First-principles data

| crystal | symmetry | method | average volume per atom [Å³/atom] |
|---|---|---|---|
| SrIrPdGa2 | P4/nmm | DFT (r2SCAN) | 19.4 |